Simulation summary

Q: What does r2SCAN give for the Ce-Zn-In compound CeZnIn (P6_3/mmc, hexagonal)?
A: The mean Bader effective charge QB of Ce is 1.32 e, the mean Bader effective charge QB of Zn is -0.49 e and the mean Bader effective charge QB of In is -0.83 e.

Q: What does r2SCAN give for Gd2Ni2Sn (Cmmm)?
A: The mean Bader effective charge QB of Gd is 1.41 e, the mean Bader effective charge QB of Ni is -0.93 e and the mean Bader effective charge QB of Sn is -0.96 e.

Task: estimate the r2SCAN result for UCoH6 (uranium cobalt hydride) (R-3m, rhombohedral).
Answer: mean Bader effective charge QB of U 2.04 e, mean Bader effective charge QB of Co 0.33 e and mean Bader effective charge QB of H -0.39 e

Q: What does r2SCAN give for CsZn4Sb3O12 (R3, rhombohedral)?
A: The mean Bader effective charge QB of Cs is 0.86 e, the mean Bader effective charge QB of Zn is 1.36 e, the mean Bader effective charge QB of Sb is 3.04 e and the mean Bader effective charge QB of O is -1.28 e.

Task: estimate the r2SCAN result for Sc2N (scandium nitride) (R-3m, rhombohedral).
Answer: mean Bader effective charge QB of Sc 1.38 e and mean Bader effective charge QB of N -2.08 e

Q: What does r2SCAN give for the Ru-Mn-Al compound Ru2MnAl (Fm-3m, cubic)?
A: The mean Bader effective charge QB of Ru is -1.35 e, the mean Bader effective charge QB of Mn is 0.73 e and the mean Bader effective charge QB of Al is 1.98 e.

Task: estimate the r2SCAN+rVV10 result for K3La3USe8 (R-3m).
Answer: mean Bader effective charge QB of K 0.81 e, mean Bader effective charge QB of La 1.86 e, mean Bader effective charge QB of U 2.00 e and mean Bader effective charge QB of Se -1.25 e

Task: estimate the r2SCAN+U+rVV10 result for TlCdFe2Cl8 (thallium cadmium iron chloride) (P1, triclinic).
Answer: mean Bader effective charge QB of Tl 0.79 e, mean Bader effective charge QB of Cd 1.23 e, mean Bader effective charge QB of Fe 1.47 e and mean Bader effective charge QB of Cl -0.62 e

Q: What does r2SCAN+rVV10 give for Cs2PS5 (P-1, triclinic)?
A: The mean Bader effective charge QB of Cs is 0.83 e, the mean Bader effective charge QB of P is 1.65 e and the mean Bader effective charge QB of S is -0.66 e.

Task: estimate the r2SCAN+rVV10 result for K4Ac3US8 (potassium actinium uranium sulfide) (R-3m, rhombohedral).
Answer: mean Bader effective charge QB of K 0.81 e, mean Bader effective charge QB of Ac 2.04 e, mean Bader effective charge QB of U 1.96 e and mean Bader effective charge QB of S -1.42 e

Q: What does r2SCAN+U give for Mn3Sb(PO4)4 (Pm)?
A: The mean Bader effective charge QB of Mn is 1.73 e, the mean Bader effective charge QB of Sb is 3.12 e, the mean Bader effective charge QB of P is 3.86 e and the mean Bader effective charge QB of O is -1.48 e.

Q: What does r2SCAN+rVV10 give for AgTe2 (P63/mmc)?
A: The mean Bader effective charge QB of Ag is 0.17 e and the mean Bader effective charge QB of Te is -0.08 e.

Q: What does r2SCAN give for the Zr-Ga-Al compound ZrGa2Al (I-4m2, tetragonal)?
A: The mean Bader effective charge QB of Zr is 1.19 e, the mean Bader effective charge QB of Ga is -0.79 e and the mean Bader effective charge QB of Al is 0.39 e.

Q: What does r2SCAN+rVV10 give for Ba2PdSe (Cmcm)?
A: The mean Bader effective charge QB of Ba is 1.30 e, the mean Bader effective charge QB of Pd is -1.18 e and the mean Bader effective charge QB of Se is -1.43 e.

Task: estimate the r2SCAN result for Mg3Ga2Cr12Se24 (magnesium gallium chromium selenide) (I-4m2, tetragonal).
Answer: mean Bader effective charge QB of Mg 1.65 e, mean Bader effective charge QB of Ga 1.09 e, mean Bader effective charge QB of Cr 1.28 e and mean Bader effective charge QB of Se -0.94 e

Q: What does r2SCAN give for ScTa2C2 (scandium tantalum carbide) (C2/c, monoclinic)?
A: The mean Bader effective charge QB of Sc is 1.60 e, the mean Bader effective charge QB of Ta is 1.28 e and the mean Bader effective charge QB of C is -2.08 e.

Task: estimate the r2SCAN result for the Cu-Au-Al compound CuAu14Al (Amm2, orthorhombic).
Answer: mean Bader effective charge QB of Cu 0.35 e, mean Bader effective charge QB of Au -0.15 e and mean Bader effective charge QB of Al 1.79 e

Task: estimate the r2SCAN+U+rVV10 result for VCl2F (C2/m).
Answer: mean Bader effective charge QB of V 1.91 e, mean Bader effective charge QB of Cl -0.59 e and mean Bader effective charge QB of F -0.74 e

Task: estimate the r2SCAN+rVV10 result for La2BiN (lanthanum bismuth nitride) (P4/nmm, tetragonal).
Answer: mean Bader effective charge QB of La 1.68 e, mean Bader effective charge QB of Bi -1.61 e and mean Bader effective charge QB of N -1.76 e

Q: What does r2SCAN give for Zr4NbC5 (zirconium niobium carbide) (I4/mmm, tetragonal)?
A: The mean Bader effective charge QB of Zr is 2.00 e, the mean Bader effective charge QB of Nb is 1.88 e and the mean Bader effective charge QB of C is -1.97 e.

Task: estimate the r2SCAN+rVV10 result for C10H10N4S (P-1, triclinic).
Answer: mean Bader effective charge QB of C 0.22 e, mean Bader effective charge QB of H 0.11 e, mean Bader effective charge QB of N -0.83 e and mean Bader effective charge QB of S -0.04 e

Q: What does r2SCAN give for the Co-Rh-Pt compound CoRh2Pt6 (Fmmm, orthorhombic)?
A: The mean Bader effective charge QB of Co is 0.73 e, the mean Bader effective charge QB of Rh is 0.20 e and the mean Bader effective charge QB of Pt is -0.19 e.

Task: estimate the r2SCAN result for the Pt-Au compound Pt4Au (R-3m, rhombohedral).
Answer: mean Bader effective charge QB of Pt -0.01 e and mean Bader effective charge QB of Au 0.04 e

Task: estimate the r2SCAN result for the Sc-Zr-Cu-Sn compound ScZrCu2Sn2 (P3m1, trigonal).
Answer: mean Bader effective charge QB of Sc 1.48 e, mean Bader effective charge QB of Zr 1.34 e, mean Bader effective charge QB of Cu -0.62 e and mean Bader effective charge QB of Sn -0.79 e

Q: What does r2SCAN give for CuTi2Se4 (copper titanium selenide) (Fd-3m, cubic)?
A: The mean Bader effective charge QB of Cu is 0.48 e, the mean Bader effective charge QB of Ti is 1.67 e and the mean Bader effective charge QB of Se is -0.96 e.

Task: estimate the r2SCAN result for Sr3TbRhO6 (strontium terbium rhodium oxide) (R-3c, rhombohedral).
Answer: mean Bader effective charge QB of Sr 1.58 e, mean Bader effective charge QB of Tb 2.03 e, mean Bader effective charge QB of Rh 1.18 e and mean Bader effective charge QB of O -1.33 e

Task: estimate the r2SCAN result for the Ca-In-Al compound CaInAl (Pnma, orthorhombic).
Answer: mean Bader effective charge QB of Ca 1.34 e, mean Bader effective charge QB of In -1.40 e and mean Bader effective charge QB of Al 0.06 e

Task: estimate the r2SCAN result for the Y-Ni-Cu compound Y2Ni3Cu4 (Fmmm, orthorhombic).
Answer: mean Bader effective charge QB of Y 1.62 e, mean Bader effective charge QB of Ni -0.48 e and mean Bader effective charge QB of Cu -0.45 e

Task: estimate the r2SCAN+rVV10 result for BaAuSbSe3 (P2_1/m, monoclinic).
Answer: mean Bader effective charge QB of Ba 1.43 e, mean Bader effective charge QB of Au -0.08 e, mean Bader effective charge QB of Sb 1.10 e and mean Bader effective charge QB of Se -0.82 e

Task: estimate the r2SCAN result for the Y-Ga compound Y5Ga2 (C2/c, monoclinic).
Answer: mean Bader effective charge QB of Y 1.10 e and mean Bader effective charge QB of Ga -2.75 e

Task: estimate the r2SCAN result for the Ca-Sc-Pd-Ga compound CaSc2Pd4Ga (R-3m, rhombohedral).
Answer: mean Bader effective charge QB of Ca 1.34 e, mean Bader effective charge QB of Sc 1.60 e, mean Bader effective charge QB of Pd -1.20 e and mean Bader effective charge QB of Ga 0.25 e

Q: What does r2SCAN give for the Au-In-Ga compound Au8In2Ga (Immm, orthorhombic)?
A: The mean Bader effective charge QB of Au is -0.34 e, the mean Bader effective charge QB of In is 0.93 e and the mean Bader effective charge QB of Ga is 0.82 e.